formula & symmetry & system & functional & result \\
\hline
Sb2SSeTe & - & isolated sheet, under an in-plane biaxial strain of +1.5% & DFT-LDA & E$_{strained}$ − E$_{unstrained}$ 3.280 meV per atom; average in-plane stress (tensile positive) 1.367 N/m \\
hexagonal diamond Si & P6$_3$/mmc & -1.5% (0001) biaxial strain & revPBE & E$_{strained}$ − E$_{unstrained}$ 6.523 meV per atom; mean in-plane normal stress in the tension-positive convention -3.400 GPa \\